DFT results

Compound, System, Theory, Result
zinc blende AlN co-doped with 25% Be and 25% Zr on the cation sites, "stress-free, one quasi-random Al24Be12Zr12N48 cell", r²SCAN+rVV10, average AIM (Bader) charge of Al 2.48 e; average AIM (Bader) charge of Zr 2.26 e; average AIM (Bader) charge of Be 1.73 e; average AIM (Bader) charge of N -2.24 e
"Mg/Hf co-substituted AlN in the layered hexagonal phase, kept flat, with cation-site fractions of 16.7% and 16.7%, respectively", "clamped to the wurtzite phase's (0001) plane at +1% biaxial strain, one quasi-random Al32Mg8Hf8N48 cell", r²SCAN+rVV10, average AIM (Bader) charge of Al 2.52 e; average AIM (Bader) charge of Mg 1.70 e; average AIM (Bader) charge of Hf 2.32 e; average AIM (Bader) charge of N -2.35 e
"(Al, Nb):HfO2, antipolar orthorhombic Pbca, Al/(all cations) = 6.25%, Nb/(all cations) = 6.25%", "clamped to the polar phase's (001) plane at -2% biaxial strain, in its own lowest orientation, one quasi-random Hf28Al2Nb2O64 cell", r²SCAN+rVV10, average AIM (Bader) charge of Al 2.60 e; average AIM (Bader) charge of Hf 2.73 e; average AIM (Bader) charge of Nb 2.88 e; average AIM (Bader) charge of O -1.36 e
zinc blende AlN co-doped with 16.7% Be and 16.7% Zr on the cation sites, "stress-free, one quasi-random Al32Be8Zr8N48 cell", r²SCAN+rVV10, average AIM (Bader) charge of Al 2.48 e; average AIM (Bader) charge of Zr 2.26 e; average AIM (Bader) charge of Be 1.73 e; average AIM (Bader) charge of N -2.32 e
"monoclinic P21/c structure of ZrO2 doped with aluminum on 12.5% of the cation sites, compensated by vacancies on 3.12% of the O sites, the dopants being clustered on neighbouring sites", "stress-free, Zr28Al4O62 cell", r²SCAN+rVV10, average AIM (Bader) charge of Al 2.59 e; average AIM (Bader) charge of Zr 2.67 e; average AIM (Bader) charge of O -1.38 e
layered hexagonal (held flat) AlN with Zn on 8.33% of the cation sites and Zr on 8.33% of the cation sites, "clamped to the wurtzite phase's (0001) plane at -3% biaxial strain, one quasi-random Al40Zn4Zr4N48 cell", r²SCAN+rVV10, average AIM (Bader) charge of Al 2.52 e; average AIM (Bader) charge of Zn 1.08 e; average AIM (Bader) charge of Zr 2.28 e; average AIM (Bader) charge of N -2.38 e
"Ca/Hf co-substituted AlN in the layered hexagonal phase, kept flat, with cation-site fractions of 8.33% and 8.33%, respectively", "clamped to the wurtzite phase's (0001) plane at -1% biaxial strain, one quasi-random Al40Ca4Hf4N48 cell", r²SCAN+rVV10, average AIM (Bader) charge of Al 2.52 e; average AIM (Bader) charge of Ca 1.35 e; average AIM (Bader) charge of Hf 2.34 e; average AIM (Bader) charge of N -2.40 e
"rock salt-type AlN:In,Gd (16.7% In, 16.7% Gd, relative to all cations)", "stress-free, one quasi-random Al32In8Gd8N48 cell", r²SCAN+rVV10, average AIM (Bader) charge of Al 2.50 e; average AIM (Bader) charge of Gd 1.91 e; average AIM (Bader) charge of In 1.61 e; average AIM (Bader) charge of N -2.25 e
"Be/Sn co-substituted AlN in the layered hexagonal phase, kept flat, with cation-site fractions of 12.5% and 12.5%, respectively", "stress-free, one quasi-random Al36Be6Sn6N48 cell", r²SCAN+rVV10, average AIM (Bader) charge of Al 2.52 e; average AIM (Bader) charge of Sn 2.17 e; average AIM (Bader) charge of Be 1.74 e; average AIM (Bader) charge of N -2.38 e